Calculated properties

With PBE+U, we obtain for monoclinic Li1 Mo2 Ni1 O8 in C2/c, #15 an E_f of -1.85 eV atom⁻¹.
With PBEsol, we obtain for Pt2ZnCoO4 in P2/m (-2% biaxial strain in the (100) plane) a density of states within about 0.2 eV of the Fermi energy of 0.587 states/eV per atom, an E_strain of 11.62 meV/atom and an average in-plane stress (σ_xx + σ_yy)/2 (tensile > 0) of -8.679 GPa.
Calculations on ThCr2Si2 in I4/mmm (+1% biaxial strain in the (001) plane) with PET-OMat-S (machine-learned potential) yield an E_strain of 1.424 meV/atom and an average in-plane stress (σ_xx + σ_yy)/2 (tensile > 0) of 1.367 GPa.
Calculations on hexagonal Sn1 Ti6 Zn1 in P-6m2, #187 ((11-20)-plane biaxial strain: +0.5%) with PBEsol yield a perpendicular strain ε_⊥ along the (11-20) normal of -0.443 %.